Calculated properties

Within DFT-PBEsol, MnFeNi [P3m1] is found to have an energy of formation of 0.0 eV per atom.
Within PET-MAD-S 1.6 (machine-learned potential), Sn_{Nb} in Mo2WNbTa2 [No. 35] (substituted fraction x = 1/4) is found to have a substitution energy of 0.7 eV.
The (11-20) face of In3NPAs [No. 156] (4.0 Å thick) was studied in DFT-PBEsol, where its surface energy equals 0.4 J/m².
The (11-20) face of CuPt-ordered In0.5Ga0.5P (6.1 Å thick) was studied in PET-MAD-S 1.6 (machine-learned potential), where its surface energy equals 0.8 J/m².